Calculated properties

At the r2SCAN+U+rVV10 level, RbTl2MoBr6 (space group P2_1/c, no. 14) shows a Mo magnetic moment of 2.32 Bohr magnetons.

According to r2SCAN meta-GGA, Fe2Ir (space group C2/m, no. 12) has an Ir magnetic moment of 0.79 Bohr magnetons.

At the r2SCAN+rVV10 level, Cs2LiCmI6 (space group Fm-3m, no. 225) shows a Cm magnetic moment of 6.80 Bohr magnetons.

At the r2SCAN meta-GGA level, CoNi7Cu4 (space group P-3m1, no. 164) shows a Co magnetic moment of 2.00 Bohr magnetons.

According to r2SCAN meta-GGA, Y2Sc4Si3O2 (space group I4/mmm) has an Y magnetic moment of 0.06 Bohr magnetons and a Sc magnetic moment of 0.04 Bohr magnetons.

According to r2SCAN+rVV10, NaNpH2Cl8 (space group P-1, no. 2) has a Np magnetic moment of 2.14 Bohr magnetons.

At the r2SCAN+rVV10 level, K2CeU2S6 (space group C2/m) shows a Ce magnetic moment of 1.02 Bohr magnetons and a U magnetic moment of 2.25 Bohr magnetons.

At the r2SCAN meta-GGA level, SrZrRuO6 (space group P-31c, no. 163) shows a Ru magnetic moment of 1.13 Bohr magnetons and an O magnetic moment of 0.06 Bohr magnetons.